{"formula": "PtAg3", "sg": "R-3m", "case": "(11-20) surface, 4.2 Å film", "xc": "r²SCAN+SOC", "density of states within about 0.2 eV of the Fermi energy [states/eV per atom]": 0.528}
{"formula": "AlRh2Mg(110) slab", "sg": "P4/mmm", "case": "4.2 Å slab", "xc": "r²SCAN+SOC", "density of states within about 0.2 eV of the Fermi energy [states/eV per atom]": 0.565}
{"formula": "Al", "case": "(10-11) slab, approximately 11 Å thick, with Cu on the outermost Al sites", "xc": "WC", "density of states within about 0.2 eV of the Fermi energy [states/eV per atom]": 0.371}
{"formula": "Ni2PdCo2(10-11) slab", "sg": "R-3m", "case": "8.8 Å slab", "xc": "LDA", "density of states within about 0.2 eV of the Fermi energy [states/eV per atom]": 1.447, "spin polarization around the Fermi energy [%]": -69.16, "maximum spin magnetic moment on a single atom [μB]": 1.821}
{"formula": "WIr2Ga", "sg": "P4/mmm", "case": "(110) surface, 6.0 Å film", "xc": "r²SCAN", "density of states within about 0.2 eV of the Fermi energy [states/eV per atom]": 0.746}
{"formula": "InRh4Se8(001) slab", "sg": "F-43m", "case": "15.8 Å slab", "xc": "GGA-PBEsol", "density of states within about 0.2 eV of the Fermi energy [states/eV per atom]": 0.449}
{"formula": "TiTa6Nb2", "sg": "P-3m1", "case": "(10-10) surface, 8.0 Å film", "xc": "GGA-PBEsol", "density of states within about 0.2 eV of the Fermi energy [states/eV per atom]": 1.452}
{"formula": "Sn6Mg5Ca(010) slab", "sg": "C2/m", "case": "21.5 Å slab", "xc": "rev-vdW-DF2", "density of states within about 0.2 eV of the Fermi energy [states/eV per atom]": 0.456}